{"compound": "clean surface of Al2O3 in the amorphous phase", "system": "surface Al atom (bonded to 4 O; 2.4 Å below the adsorbate-free surface's top heavy atom) beside reacted ZnEt2 (split into C2H5Zn (on O) and C2H5 (on Al)), coverage 0.90 per nm²", "method": "HSE06 ΔSCF on r²SCAN+rVV10 geometries", "remark": "its lab check passed, but had no case like this; one small patch, and a learned potential made the glass; other products may be lower", "Al 2p3/2 core-level shift with respect to the substrate line [eV]": 0.39}
{"compound": "AlN(0001), with three F for every four top Al atoms", "system": "surface Al atom (bonded to 3 N, and to C of the adsorbate; 1.7 Å below the adsorbate-free surface's top heavy atom) beside intact adsorbed AlMe2Cl, coverage 1.00 per nm²", "method": "PBEsol ΔSCF on r²SCAN+rVV10 geometries", "remark": "its lab check passed, but had no case like this; the slab has an unscreened polarization field; the slab's own field lowers the top's lines by roughly 0.55 eV against the substrate's; at best metastable, as a reacted form is lower; a bond of the surface opens", "Al 2p3/2 core-level shift with respect to the substrate line [eV]": 0.02}